Simulation summary

| Crystal | Symmetry | Method | Te-site V_zz [×10²¹ V/m²] | Tellurium electric field gradient (EFG) asymmetry parameter |
|---|---|---|---|---|
| monoclinic Bi₂Ba₆PTe | P2₁/c | r2SCAN+rVV10 | -6.08 | 0.99 |